Simulation summary

Hf2ZrTiSi2 in Fmm2 by r2SCAN+SOC → DOS within ~0.2 eV of E_F 0.420 states/eV per atom
Nb2GaAl3 in R-3m, on the lattice of Hf2GaAl3 by r2SCAN → DOS within ~0.2 eV of E_F 0.607 states/eV per atom